Computed values

| Crystal | Symmetry | Case | Method | Remark | Result |
|---|---|---|---|---|---|
| NaFeO2 (sodium ferrite) | Pc | manganese dopant on an iron site (Mn_Fe), 1 in 8 | r²SCAN | - | total spin magnetic moment of the cell 1 μ_B; maximum local spin moment 3.686 μ_B |
| L10 NbIr | - | manganese dopant on an iridium site (Mn_Ir), 1 in 16 | SevenNet-0 (machine-learned potential) | - | substitution energy 1.56 eV |
| Mn2IrAl | F-43m | neutral vacant manganese site (Va_Mn) (next to 4 Ir and 4 Mn), 32-atom cell | GGA-PBEsol | doubtful: the cells may be in different spin or electronic states, so their differences needn't come from the stated change | density of states within about 0.4 eV of the Fermi energy 0.750 states/eV per atom; spin polarisation of the electronic states near the Fermi level 20.35 %; total spin magnetic moment of the cell 23.25 μ_B; maximum local spin moment 2.807 μ_B |
| CaNiPt3O8 | R-3m | neutral vacant oxygen site (Va_O) (next to 1 Ni and 2 Pt), 26-atom cell | PBEsol+DMFT | - | max. long-lived d moment (PM state) 1.901 μ_B; largest instantaneous d-shell magnetic moment 1.928 μ_B |
| Ge3SeTe2 | P3m1 | (11-20) surface plane, 6.1 Å film | HSE | - | theoretical minimum direct band gap 1.216 eV |
| In4GaScN6 | Pmm2 | - | HSE | - | crystallographic density D_x 6.249 g/cm3; mean NN distance 2.069 Å; unit-cell edge length a 3.453 Å; lattice constant b 10.39 Å; lattice parameter c 4.875 Å; mean bond length at the Ga site for 4-fold coordination 1.990 Å |
| TiAuZnAl | P2/m | - | HSE | - | theoretical band gap 0.00 eV |
| ThAu2Si2 | I4/mmm | - | MS0 | doubtful: it includes the strain energy of another functional's geometry | formation energy -0.53 eV atom⁻¹ |